[the study of a defect (r2SCAN, against HSE06's band edges, with one trapped carrier's self-interaction removed)] Cs4Rb2MgV2PoO8 (space group P-3m1), N replacing O: defect formation energy for a midgap Fermi level, minimized over the allowed atomic chemical potentials = 1.27 eV
[the study of a defect (r2SCAN+rVV10, against HSE06's band edges, with one trapped carrier's self-interaction removed)] CdInCl3 (space group Pnma), Na replacing Cd: defect formation energy for a midgap Fermi level, minimized over the allowed atomic chemical potentials = 0.02 eV
[the study of a defect (r2SCAN, against HSE06's band edges)] LaYAl2O6 (space group Pmn2_1), Cu in an interstitial position: defect formation energy for a midgap Fermi level, minimized over the allowed atomic chemical potentials = 5.50 eV, interstitial incorporation energy of copper from its elemental phase, with the Fermi level at the centre of the band gap = 5.50 eV
[the study of a defect (r2SCAN, against HSE06's band edges, with one trapped carrier's self-interaction removed)] MgCdZn2S4 (space group P-4m2), N replacing S: defect formation energy for a midgap Fermi level, minimized over the allowed atomic chemical potentials = 2.16 eV
[the study of a defect (r2SCAN, against HSE06's band edges)] Mg3WO6 (space group Ia-3), Cl in an interstitial position: defect formation energy for a midgap Fermi level, minimized over the allowed atomic chemical potentials = 3.29 eV, interstitial incorporation energy of chlorine from its elemental phase, with the Fermi level at the centre of the band gap = 2.09 eV
[the study of a defect (r2SCAN, against HSE06's band edges, with one trapped carrier's self-interaction removed)] KZnScSeS2 (space group Cmc2_1), P replacing S: defect formation energy for a midgap Fermi level, minimized over the allowed atomic chemical potentials = 0.53 eV
[the study of a defect (r2SCAN, against HSE06's band edges)] high-pressure clinoenstatite (MgSiO3) (space group C2/c), interstitial Cl: defect formation energy for a midgap Fermi level, minimized over the allowed atomic chemical potentials = 5.86 eV, interstitial incorporation energy of chlorine from its elemental phase, with the Fermi level at the centre of the band gap = 4.66 eV
[the study of a defect (r2SCAN, against HSE06's band edges)] CuZnBeSi4BN8 (space group Pmn2_1), Fe replacing B: defect formation energy for a midgap Fermi level, minimized over the allowed atomic chemical potentials = 0.39 eV
[the study of a defect (r2SCAN+rVV10, against HSE06's band edges, with one trapped carrier's self-interaction removed)] GaAl3Te6 (space group P-1), Be replacing Al: defect formation energy for a midgap Fermi level, minimized over the allowed atomic chemical potentials = 0.28 eV
[the study of a defect (r2SCAN, against HSE06's band edges, with one trapped carrier's self-interaction removed)] LiAgGa2O4 (space group Pc), Zn replacing Ga: defect formation energy for a midgap Fermi level, minimized over the allowed atomic chemical potentials = 0.84 eV
[the study of a defect (r2SCAN, against HSE06's band edges, with one trapped carrier's self-interaction removed)] LiCuMg2Te2I2 (space group P-42_1m), Na replacing Mg: defect formation energy for a midgap Fermi level, minimized over the allowed atomic chemical potentials = 0.30 eV
[the study of a defect (r2SCAN, against HSE06's band edges, with one trapped carrier's self-interaction removed)] zinc-blende ZnS, Sb replacing S: defect formation energy for a midgap Fermi level, minimized over the allowed atomic chemical potentials = 1.70 eV
[the study of a defect (r2SCAN+rVV10, against HSE06's band edges)] HgZnBr4 (space group I-4), Se replacing Br: defect formation energy for a midgap Fermi level, minimized over the allowed atomic chemical potentials = 1.27 eV
[the study of a defect (r2SCAN, against HSE06's band edges)] beryllium silicon nitride (BeSiN2) (space group P4_12_12), Ne in an interstitial position: defect formation energy for a midgap Fermi level, minimized over the allowed atomic chemical potentials = 5.21 eV, interstitial formation energy at mid-gap (elemental reference) = 5.21 eV
[the study of a defect (r2SCAN, against HSE06's band edges, with one trapped carrier's self-interaction removed)] ZnBeSnSiN4 (space group Pc), Ga replacing Sn: defect formation energy for a midgap Fermi level, minimized over the allowed atomic chemical potentials = 0.72 eV
[the study of a defect (r2SCAN+rVV10, against HSE06's band edges)] HgBeTe2 (space group I-42d), H in an interstitial position: defect formation energy for a midgap Fermi level, minimized over the allowed atomic chemical potentials = 2.05 eV
[the study of a defect (r2SCAN, against HSE06's band edges)] Li3Ag2AuGa6O12 (space group C2/m), Zn replacing Ga: defect formation energy for a midgap Fermi level, minimized over the allowed atomic chemical potentials = -0.24 eV
[the study of a defect (r2SCAN, against HSE06's band edges)] BeSiAs2 (space group P2_1), H in an interstitial position: defect formation energy for a midgap Fermi level, minimized over the allowed atomic chemical potentials = 1.95 eV
[the study of a defect (r2SCAN, against HSE06's band edges)] Ba2LaZr3AsO8 (space group P4/nmm), interstitial H: defect formation energy for a midgap Fermi level, minimized over the allowed atomic chemical potentials = 1.26 eV
[the study of a defect (r2SCAN, against HSE06's band edges)] LiLa2CuO2Te2 (space group P-4m2), Ca on La's site: defect formation energy for a midgap Fermi level, minimized over the allowed atomic chemical potentials = -0.64 eV
[the study of a defect (r2SCAN+rVV10, against HSE06's band edges, with one trapped carrier's self-interaction removed)] Mg4As2Te (space group Fd-3m), Li replacing Mg: defect formation energy for a midgap Fermi level, minimized over the allowed atomic chemical potentials = 0.53 eV
[the study of a defect (r2SCAN+rVV10, against HSE06's band edges, with one trapped carrier's self-interaction removed)] Mg2ZnCrN4 (space group I-42m), Li replacing Mg: defect formation energy for a midgap Fermi level, minimized over the allowed atomic chemical potentials = 1.48 eV
[the study of a defect (r2SCAN, against HSE06's band edges)] Sr3Pd2O5 (space group Immm), H in an interstitial position: defect formation energy for a midgap Fermi level, minimized over the allowed atomic chemical potentials = 0.22 eV
[the study of a defect (r2SCAN, against HSE06's band edges)] orthorhombic zinc silicon nitride (space group Pna2_1), Cl in an interstitial position: defect formation energy for a midgap Fermi level, minimized over the allowed atomic chemical potentials = 7.97 eV, interstitial incorporation energy of chlorine from its elemental phase, with the Fermi level at the centre of the band gap = 6.00 eV
[the study of a defect (r2SCAN+rVV10, against HSE06's band edges)] LaMg3Sb3 (space group R-3), Zn replacing La: defect formation energy for a midgap Fermi level, minimized over the allowed atomic chemical potentials = 1.33 eV
[the study of a defect (r2SCAN, against HSE06's band edges)] NaCuZnSiS4 (space group I-4), Ni replacing Cu: defect formation energy for a midgap Fermi level, minimized over the allowed atomic chemical potentials = 0.48 eV
[the study of a defect (r2SCAN, against HSE06's band edges)] cubic boron arsenide (space group F-43m), Ge replacing As: defect formation energy for a midgap Fermi level, minimized over the allowed atomic chemical potentials = 0.88 eV
[the study of a defect (r2SCAN+rVV10, against HSE06's band edges)] C3F4 (space group Pbcn), B replacing C: defect formation energy for a midgap Fermi level, minimized over the allowed atomic chemical potentials = 1.51 eV
[the study of a defect (r2SCAN+rVV10, against HSE06's band edges)] LiCuZnTe2 (space group P3m1), H in an interstitial position: defect formation energy for a midgap Fermi level, minimized over the allowed atomic chemical potentials = 1.52 eV
[the study of a defect (r2SCAN, against HSE06's band edges)] AgCu2TaTe2S2 (space group P222), H in an interstitial position: defect formation energy for a midgap Fermi level, minimized over the allowed atomic chemical potentials = 2.05 eV
[the study of a defect (r2SCAN+rVV10, against HSE06's band edges)] Cd5Te4Se (space group P3m1), H in an interstitial position: defect formation energy for a midgap Fermi level, minimized over the allowed atomic chemical potentials = 1.50 eV
[the study of a defect (r2SCAN, against HSE06's band edges, with one trapped carrier's self-interaction removed)] GaAl3O6 (space group Cm), F in an interstitial position: defect formation energy for a midgap Fermi level, minimized over the allowed atomic chemical potentials = 2.41 eV, interstitial incorporation energy of fluorine from its elemental phase, with the Fermi level at the centre of the band gap = -0.54 eV